First-principles data

## an O vacancy near the interface of Al2O3 on Al0.25Ga0.75N(0001), 0.8 Å into the amorphous Al2O3 from interface 1, the Ga face, (0001), of Al0.25Ga0.75N against Al2O3, at a site bonded to 2 Al + 1 Ga
HSE06 results
remark: one site in one model; a nearby site is lower; a lower state of another sort isn't counted; a lower structure may be missing; this method missed its lab check
ε(+2/0) − E_VBM, Al0.25Ga0.75N: 2.37 eV
(+2/0) charge transition level below the CBM of Al0.25Ga0.75N: 1.35 eV
+2/0 CTL referenced to the VBM of amorphous Al2O3: 2.66 eV
EC − Et (+2/0, a-Al2O3): 2.78 eV

## interstitial H near the interface of Si3N4 on the polar faces of Al0.25Ga0.75N, 1.7 Å into the amorphous Si3N4 from interface 1, the metal face, (0001), of Al0.25Ga0.75N against Si3N4, bonded to 1 N at charge +1, bonded to 1 Ga at charge -1
r²SCAN results
remark: one site in one model; a metastable level in HSE06; the H stays a proton, with its electrons on the stack's own atoms; the same calculation in HSE06 missed its lab check
ε(0/-1) − E_VBM, Al0.25Ga0.75N: 2.07 eV

## near-interface N dangling bond with three Ga back bonds for SiO2 on polar-oriented Al0.25Ga0.75N, in the Al0.25Ga0.75N, 1.1 Å away from interface 2 with SiO2, nitrogen face (000-1)
HSE06 results
remark: one site in one model; the defect moves or rebonds away from this site; this method failed its lab check on Si and SiC
ε(+1/0) − E_VBM, Al0.25Ga0.75N: 1.69 eV